Simulation summary

## Pb<sub>3</sub>Th<sub>5</sub> (space group P6<sub>3</sub>/mcm, hexagonal)
DFT-r2SCAN results
theoretical density: 11.49 g/cm³
energy relative to competing phases: 30 meV atom⁻¹
crystal binding energy relative to isolated atoms: 5.16 eV atom⁻¹
N(E<sub>F</sub>): 0.63 per eV per atom

## Rh5Ga2Si (space group Pbam)
DFT-r2SCAN results
theoretical density: 10.51 g/cm³
energy relative to competing phases: -33 meV atom⁻¹
crystal binding energy relative to isolated atoms: 5.35 eV atom⁻¹
N(E<sub>F</sub>): 0.42 per eV per atom

## Ge<sub>3</sub>SiTi<sub>4</sub> (space group P2<sub>1</sub>/m, monoclinic)
DFT-r2SCAN results
theoretical density: 5.81 g/cm³
energy relative to competing phases: 32 meV atom⁻¹
crystal binding energy relative to isolated atoms: 5.04 eV atom⁻¹
N(E<sub>F</sub>): 0.22 per eV per atom

## SSc<sub>2</sub>Se<sub>2</sub> (space group C2/m, monoclinic)
DFT-r2SCAN results
theoretical density: 4.01 g/cm³
energy relative to competing phases: 8 meV atom⁻¹
crystal binding energy relative to isolated atoms: 5.25 eV atom⁻¹

## LaRh<sub>3</sub>Sb<sub>2</sub> (space group C2/m, monoclinic)
DFT-r2SCAN results
theoretical density: 9.52 g/cm³
energy relative to competing phases: -28 meV atom⁻¹
crystal binding energy relative to isolated atoms: 5.05 eV atom⁻¹
N(E<sub>F</sub>): 0.31 per eV per atom

## double perovskite strontium yttrium tantalate
DFT-r2SCAN results
theoretical density: 6.38 g/cm³
energy relative to competing phases: -45 meV atom⁻¹
crystal binding energy relative to isolated atoms: 6.72 eV atom⁻¹

## HoKS<sub>2</sub> (space group R-3m, rhombohedral)
DFT-r2SCAN results
theoretical density: 4.37 g/cm³
energy relative to competing phases: -210 meV atom⁻¹

## Nb<sub>2</sub>Ta<sub>5</sub>W<sub>5</sub> (space group C2/m, monoclinic)
DFT-r2SCAN results
theoretical density: 16.39 g/cm³
energy relative to competing phases: 30 meV atom⁻¹
crystal binding energy relative to isolated atoms: 7.77 eV atom⁻¹
N(E<sub>F</sub>): 0.81 per eV per atom

## PbSe<sub>3</sub> (space group P2<sub>1</sub>/m, monoclinic), spin polarisation off
rev-vdW-DF2 results
theoretical density: 6.30 g/cm³

## S<sub>4</sub>SiZn<sub>2</sub> (space group I-4, tetragonal)
DFT-r2SCAN results
theoretical density: 3.40 g/cm³
energy relative to competing phases: 25 meV atom⁻¹
crystal binding energy relative to isolated atoms: 3.64 eV atom⁻¹

## N<sub>30</sub>OV<sub>48</sub> (space group R-3, rhombohedral), spin polarisation off
DFT-r2SCAN results
theoretical density: 6.19 g/cm³
crystal binding energy relative to isolated atoms: 5.84 eV atom⁻¹
N(E<sub>F</sub>): 0.57 per eV per atom

## CNTi<sub>6</sub> (space group P-31c, trigonal)
DFT-PBEsol results
theoretical density: 4.73 g/cm³
energy relative to competing phases: 63 meV atom⁻¹
N(E<sub>F</sub>): 0.87 per eV per atom